DFT results

Calculations on the (11-20) surface of rhombohedral ZnCd4STe4 (No. 160) (6.6 Å film) with vdW-DF2 yield a conduction band minimum below the vacuum level of 4.38 eV.

With N12-SX, we obtain for an isolated sheet of triclinic ordered ReS1.5Se0.5 (No. 2) (2 layers) a conduction band minimum below the vacuum level of 4.25 eV.

With PBEsol, we obtain for the (100) surface of orthorhombic Ag2GeSTe2 (No. 36) (6.5 Å film) a conduction band minimum below the vacuum level of 4.37 eV.

With PBEsol, we obtain for the (100) surface of orthorhombic ZnSrBaP2 (No. 36) (4.2 Å film) a conduction band minimum below the vacuum level of 1.47 eV.

With optB86b-vdW, we obtain for the (11-20) surface of rhombohedral CaSrNF (No. 160) (10.8 Å film) a conduction band minimum below the vacuum level of 2.14 eV.

Calculations on an isolated sheet of trigonal VMg2I6 (No. 162) (2 layers) with LDA yield a conduction band minimum below the vacuum level of 3.78 eV.

With r²SCAN, we obtain for the (11-20) surface of trigonal Ag2CaSe2 (No. 164) (6.4 Å film) a conduction band minimum below the vacuum level of 3.48 eV.

Calculations on the (11-20) surface of rhombohedral Pb3Mg2S3Se2 (No. 160) (8.1 Å film) with MS2 (remark: doubtful: the cells may differ in a second way, such as a distortion that only some of them made, so their differences needn't come from the stated change) yield a conduction band minimum below the vacuum level of 3.19 eV.

Calculations on an isolated sheet of monoclinic ZrHfSSe3 (No. 8) (1 layer) with mBEEF yield a conduction band minimum below the vacuum level of 5.25 eV.

With LDA, we obtain for the (11-20) surface of rhombohedral ordered Cd0.25Zn0.75S (No. 160) (5.8 Å film) a conduction band minimum below the vacuum level of 3.99 eV.

With SCAN, we obtain for an isolated sheet of AlInSe3 (remark: doubtful) a conduction band minimum below the vacuum level of 5.02 eV.

Calculations on the (010) surface of monoclinic ScYN2 (No. 12) (5.0 Å film) with HSE03 yield a conduction band minimum below the vacuum level of 2.57 eV.

Calculations on the (001) surface of α-cristobalite BeF2 (P41212) (8.3 Å film) with WC yield a conduction band minimum below the vacuum level of 1.82 eV.

Calculations on an isolated sheet of monoclinic CaOBr (No. 12) (1 layer) with LDA yield a conduction band minimum below the vacuum level of 5.15 eV.

Calculations on the (11-20) surface of SrIn2P2 (R-3m) (4.1 Å film) with SOGGA yield a conduction band minimum below the vacuum level of 2.66 eV.

With r²SCAN, we obtain for the (11-20) surface of trigonal B3P2As (No. 156) (9.8 Å film) a conduction band minimum below the vacuum level of 4.91 eV.

Calculations on the (010) surface of monoclinic Bi2FeF8 (No. 12) (7.3 Å film) with r2SCAN+rVV10 yield a conduction band minimum below the vacuum level of 3.25 eV.

With PBEsol, we obtain for the (11-20) surface of trigonal InCu2LaO4 (No. 164) (7.2 Å film) a conduction band minimum below the vacuum level of 3.45 eV.

Calculations on the (100) surface of tetragonal ordered Mg0.4Cd0.6S (No. 119) (4.1 Å film) with SOGGA yield a conduction band minimum below the vacuum level of 3.60 eV.

Calculations on a neutral Se-on-S antisite in a sheet of ZnPSeS2 (30-atom cell) with r²SCAN yield a conduction band minimum below the vacuum level of 3.70 eV.

Calculations on Hf substituting for Ti in a sheet of TiS2I2 (1 in 8) with r²SCAN yield a conduction band minimum below the vacuum level of 5.07 eV.

Calculations on the (010) surface of monoclinic CdAg2GeSe3Te (No. 8) (8.4 Å film) with HISS yield a conduction band minimum below the vacuum level of 4.29 eV.

With HSE06, we obtain for the (100) surface of orthorhombic Ag3AsSe4 (No. 31) (4.0 Å film) a conduction band minimum below the vacuum level of 4.49 eV.

With LDA, we obtain for the (110) surface of tetragonal Sn2Pb3S3Se2 (No. 107) (11.8 Å film) a conduction band minimum below the vacuum level of 3.65 eV.